Calculated properties

compound  symmetry  method  remark  result
junction between In₀.₆₂₅Ga₀.₃₇₅As₀.₉₃₇₅P₀.₀₆₂₅ and AlₓGa₁₋ₓSb (x = 0.4375), strained to GaSb (001)  -  HSE06 + spin-orbit coupling  -  barrier height for electrons going from the first layer to the second layer 1.18 eV; barrier height for holes going from the first layer to the second layer -0.242 eV; calculated band gap Eg of the first layer 0.180 eV; calculated band gap Eg of the second layer 1.12 eV
junction between Al₀.₇₅Ga₀.₂₅As₀.₄₃₇₅P₀.₅₆₂₅ and AlAs₁₋ₓPₓ (x = 0.0625), strained to GaAs (001)  -  HSE06 + spin-orbit coupling  -  barrier height for electrons going from the first layer to the second layer 0.113 eV; barrier height for holes going from the first layer to the second layer -0.00679 eV; calculated band gap Eg of the first layer 1.88 eV; calculated band gap Eg of the second layer 1.99 eV
film of samarium on zinc telluride (110)  -  r2SCAN with HSE06 band edges  this method failed a lab check: a barrier's change between two contacts on one III–V crystal; this method failed a lab check: a barrier's change between two nitrides or other such compounds on Si or Ge; 4f levels left out  n-type barrier height 0.835 eV; p-type barrier height 1.12 eV
Fd-3m silicon (100) on a C2/c strontium dialuminate (110) substrate  -  r2SCAN+rVV10  -  interfacial work of separation 2.03 J m-2; shortest nearest-neighbour distance across the interface 1.72 Å; interfacial dipole 2.16 eV
P6₃/mmc cadmium (0001) on an I-42d CuPN₂ (100) substrate  -  r2SCAN+rVV10  -  shortest nearest-neighbour distance across the interface 2.25 Å; interfacial dipole -1.40 eV
Pm-3m K₃OI (110) deposited on P6₃mc aluminum nitride (11-20)  -  r2SCAN+rVV10 with HSE06 band edges  -  barrier height for holes going from the film to the substrate 3.69 eV; barrier height for electrons going from the substrate to the film 0.400 eV
P-3m1 zirconium diselenide (0001) deposited on P-4m2 AlGaAs₂ (112) [zincblende (110)]  -  r2SCAN+rVV10 with HSE06 band edges  -  barrier height for holes going from the film to the substrate -0.318 eV; barrier height for electrons going from the substrate to the film -1.22 eV
TaAlB  Cmcm  r2SCAN  -  shear modulus 140 GPa; Young's modulus 344 GPa
platinum dioxide/tin diselenide bilayer  -  HSE06 with r2SCAN's spin-orbit shift  -  calculated band gap Eg of the bottom layer 1.45 eV; calculated band gap Eg of the top layer 3.43 eV
Fm-3m Ca(100) on P4/mmm MnPt(001)  -  r2SCAN+rVV10  -  interfacial work of separation 3.11 J m-2; shortest nearest-neighbour distance across the interface 2.90 Å; contact potential Vc -2.32 eV
Fm-3m calcium telluride (100) on an I-42d cadmium tin arsenide (110) substrate  -  r2SCAN+rVV10  -  interfacial work of separation 0.508 J m-2; shortest nearest-neighbour distance across the interface 2.85 Å; interfacial dipole -0.931 eV
P6₂22 niobium digermanide (0001)/P6₃/mmc molybdenum disulfide (0001) stack  -  r2SCAN+rVV10 with HSE06 band edges  this method failed a lab check: a barrier's change between two metals on one substrate  n-type barrier height 0.427 eV; p-type barrier height 1.02 eV
Pnma cobalt monoboride (001) on a Pmn2₁ copper zinc silicon sulfide (010) substrate  -  r2SCAN+rVV10  this method failed a lab check: work of separation  interfacial work of separation 1.23 J m-2
Fm-3m strontium oxide (100) deposited on P4₂/nmc zinc phosphide (001)  -  r2SCAN+rVV10 with HSE06 band edges  -  barrier height for holes going from the film to the substrate -3.23 eV; barrier height for electrons going from the substrate to the film 0.375 eV
Fm-3m barium selenide (100) on a P2₁2₁2₁ barium metasilicate (001) substrate  -  r2SCAN+rVV10  -  interfacial work of separation 0.432 J m-2; shortest nearest-neighbour distance across the interface 2.68 Å; interfacial dipole 0.895 eV
NbOI₂ (2L)  -  r2SCAN+rVV10  this method failed a lab check: normal stiffness  normal interface stiffness (Knn) 39.1 GPa/nm